Computed values

According to r²SCAN+rVV10, a substrate-free HfO₂ film with a thickness of 8 cation layers, cut parallel to the (011) plane of the polar Pca21 crystal (polarization along c, 1 OH⁻ adsorbed on the positive surface and 1 H⁺ on the negative surface per 37 Å² cell) (remark: not checked against measurements) has a percent change in the distance between cation planes 1 and 2 with respect to the bulk (counting from the positively polarized surface) of -22.2 %, a percent change in the distance between cation planes 2 and 3 with respect to the bulk (counting from the positively polarized surface) of 10.8 %, a percent change in the distance between cation planes 3 and 4 with respect to the bulk (counting from the positively polarized surface) of -3.2 %, a percent change in the distance between cation planes 4 and 5 with respect to the bulk (counting from the positively polarized surface) of 2.5 %, a percent change in the distance between cation planes 5 and 6 with respect to the bulk (counting from the positively polarized surface) of -2.3 % and a percent change in the distance between cation planes 6 and 7 with respect to the bulk (counting from the positively polarized surface) of 4.7 %.
According to r²SCAN+rVV10, a substrate-free Hf₀.₅Zr₀.₅O₂ film with a thickness of 3 cation layers, cut parallel to the (010) plane of the polar Pca21 crystal (spontaneous polarization along c, Hf/Zr/Hf/Zr plane sequence, bare slab) (remark: this method missed its lab check; it may have no barrier to the lower form; only metastable) has a bulk-referenced out-of-plane strain between cation planes 1 and 2 (labeled from the higher-vacuum-level side) of 0.6 % and a bulk-referenced out-of-plane strain between cation planes 2 and 3 (labeled from the higher-vacuum-level side) of -3.2 %.
According to r²SCAN+rVV10, a substrate-free ZrO₂ film with a thickness of 5 cation layers, cut parallel to the (111) plane of the polar Pca21 crystal (polar axis along c, each face with 4 extra O in peroxide form per 46 Å² surface cell) (remark: not checked against measurements) has a percent change in the distance between cation planes 1 and 2 with respect to the bulk (counting from the positively polarized surface) of 2.5 %, a percent change in the distance between cation planes 2 and 3 with respect to the bulk (counting from the positively polarized surface) of 0.5 %, a percent change in the distance between cation planes 3 and 4 with respect to the bulk (counting from the positively polarized surface) of 1.3 % and a percent change in the distance between cation planes 4 and 5 with respect to the bulk (counting from the positively polarized surface) of 5.0 %.